compound; space group; system; theory; monolayer VBM Te(p) fraction [%]; Ge s-orbital character of the CBM in the freestanding monolayer [%]; Ge p contribution to the monolayer conduction band minimum [%]; In s-orbital character of the CBM in the freestanding monolayer [%]; In p contribution to the monolayer conduction band minimum [%]; Te s-orbital character of the CBM in the freestanding monolayer [%]
InGeTe; R-3m, rhombohedral; orbitals: Ge In Te; r2SCAN+rVV10; 49; 54; 34; 1; 1; 0.00